First-principles data

According to GGA-PBEsol, hollandite Ru4RbO8 (biaxially strained by +1.2% in the (001) plane) has an ε_⊥ (normal to the (001) plane) of -0.544 %.

According to GGA-PBE, intermetallic Y2RhZn in P4/mmm (biaxially strained by -1.5% in the (001) plane) has an ε_⊥ (normal to the (001) plane) of 1.834 %.

According to GGA-PBEsol, RbGaO2 in Fd-3m (-1% biaxial strain in the (001) plane) (remark: doubtful) has an ε_⊥ (normal to the (001) plane) of 1.694 %.

At the PBE+D3(BJ) level, MgSn5O6 (magnesium tin oxide) in P4mm (biaxially strained by +1.2% in the (001) plane) shows an ε_⊥ (normal to the (001) plane) of -1.272 %.

At the GGA-PBEsol level, CsAg2In2As3 (cesium silver indium arsenide) in P-4m2 (biaxially strained by +1.5% in the (001) plane) shows an ε_⊥ (normal to the (001) plane) of -1.788 %.

At the GGA-PBEsol level, BaSrZr2O6 (barium strontium zirconium oxide) in P4/mmm (biaxially strained by -1% in the (001) plane) shows an ε_⊥ (normal to the (001) plane) of 0.489 %.

According to GGA-PBEsol, ordered Hf0.5Ti0.5O2 in P-421m (biaxially strained by -1.2% in the (001) plane) has an ε_⊥ (normal to the (001) plane) of 0.788 %.

According to GGA-PBEsol, Sc5In2N7 (scandium indium nitride) in I4/mmm (biaxially strained by -1.5% in the (001) plane) has an ε_⊥ (normal to the (001) plane) of 1.067 %.

At the GGA-PBE level, CaCdSn2 in P4/mmm (+1.2% biaxial strain in the (001) plane) shows an ε_⊥ (normal to the (001) plane) of -1.004 %.

According to GGA-PBE, ordered Sn0.5Si0.5C in P-4m2 (biaxially strained by +0.8% in the (001) plane) has an ε_⊥ (normal to the (001) plane) of -0.642 %.

At the GGA-PBEsol level, PdNiGe (palladium nickel germanide) in P4/nmm (biaxially strained by +3% in the (001) plane) shows an ε_⊥ (normal to the (001) plane) of -2.547 %.

At the GGA-PBEsol level, intermetallic Rh2Ni3Al10 in P4/mmm (biaxially strained by +3% in the (001) plane) shows an ε_⊥ (normal to the (001) plane) of -1.316 %.

According to GGA-PBE, PbSnSeTe in P4/mmm (-1.5% biaxial strain in the (001) plane) has an ε_⊥ (normal to the (001) plane) of 0.206 %.

At the DFT-LDA level, Ti2HfN2O in I4mm (biaxially strained by -3% in the (001) plane) shows an ε_⊥ (normal to the (001) plane) of 1.865 %.

At the GGA-PBEsol level, Fe3CoPtNi in P4mm (-0.5% biaxial strain in the (001) plane) shows an ε_⊥ (normal to the (001) plane) of 0.721 %.

At the GGA-PBEsol level, chalcopyrite CuBS2 (biaxially strained by +2.4% in the (001) plane) shows an ε_⊥ (normal to the (001) plane) of -2.657 %.

According to GGA-PBEsol, Pb2ZrTiO6 in I4/m (+3% biaxial strain in the (001) plane) has an ε_⊥ (normal to the (001) plane) of -2.043 %.

At the GGA-PBEsol level, NbP (niobium phosphide) in I41md (biaxially strained by +1% in the (001) plane) shows an ε_⊥ (normal to the (001) plane) of -0.987 %.

At the GGA-PBEsol level, FeCu3 in P4/mmm (+2.4% biaxial strain in the (001) plane) shows an ε_⊥ (normal to the (001) plane) of -3.338 %.

According to GGA-PBEsol, GeScInSe4 in I-4m2 (+1% biaxial strain in the (001) plane) has an ε_⊥ (normal to the (001) plane) of -0.454 %.

At the GGA-PBEsol level, ordered Cd0.5Zn0.5O in P-4m2 (biaxially strained by +2.4% in the (001) plane) shows an ε_⊥ (normal to the (001) plane) of -3.899 %.

According to GGA-PBEsol, intermetallic Ca2Pb3Sn3 in P-4m2 (biaxially strained by +0.75% in the (001) plane) has an ε_⊥ (normal to the (001) plane) of -0.859 %.

At the GGA-PBE level, SrCa2F6 (strontium calcium fluoride) in I4/mmm (biaxially strained by +1% in the (001) plane) shows an ε_⊥ (normal to the (001) plane) of -0.545 %.

According to GGA-PBEsol, Pb2HfTiO6 in P4mm (-1% biaxial strain in the (001) plane) has an ε_⊥ (normal to the (001) plane) of 1.483 %.

According to PBE+D3(BJ), tetragonal SnO (biaxially strained by -1.2% in the (001) plane) has an ε_⊥ (normal to the (001) plane) of 0.681 %.

At the DFT-LDA level, ordered GaP0.75As0.25 in P-4m2 (biaxially strained by -2.4% in the (001) plane) shows an ε_⊥ (normal to the (001) plane) of 2.120 %.

According to GGA-PBEsol, Cd2PtZn in P4/mmm (-2.4% biaxial strain in the (001) plane) has an ε_⊥ (normal to the (001) plane) of 2.921 %.

At the GGA-PBE level, NbZrCrN3 (niobium zirconium chromium nitride) in I4mm (biaxially strained by +1% in the (001) plane) shows an ε_⊥ (normal to the (001) plane) of -0.640 %.

At the GGA-PBE level, LaYAl2O6 (lanthanum yttrium aluminum oxide) in I-42m (biaxially strained by +1.5% in the (001) plane) shows an ε_⊥ (normal to the (001) plane) of -1.070 %.

According to GGA-PBE, ordered Hf0.75Zr0.25O2 in P-42m (biaxially strained by +2.4% in the (001) plane) has an ε_⊥ (normal to the (001) plane) of -0.863 %.

At the GGA-PBEsol level, GaBP2 in P-4m2 (biaxially strained by -2% in the (001) plane) shows an ε_⊥ (normal to the (001) plane) of 1.290 %.

According to GGA-PBE, Cu2Sb in P4/nmm (-1.5% biaxial strain in the (001) plane) has an ε_⊥ (normal to the (001) plane) of 1.323 %.